DFT results

PBEsol gives the point defect S(Nb) in body-centered cubic Nb (remark: this method missed its lab check) a lowest eigenvalue of the elastic dipole tensor (positive for lattice expansion) of -6.2 eV, a P_2, elastic dipole tensor eigenvalue with P_1 ≤ P_2 ≤ P_3 (positive for expansion) of -6.2 eV and a highest principal component of the elastic dipole tensor, P_max (positive for expansion of the host) of -1.4 eV.